Computed values

* low-density amorphous InGaZnO4 (5.53 g/cm³), In atom (bonded to 5 O; to 6 O without the defect; 3.89 Å from the defect) at an O vacancy holding two H (charge 0; as two H on metals; the missing O was bonded to 1 In, 1 Ga and 1 Zn; nearest metals Zn at 2.6 Å, In at 2.6 Å, Ga at 2.7 Å, Zn at 2.9 Å and Zn at 3.2 Å): HSE06 on r2SCAN geometries (remark: such values missed their lab check, which had only other elements; a learned potential made the glass) ¹¹⁵In quadrupole coupling C_Q (eQV_zz/h) 365 MHz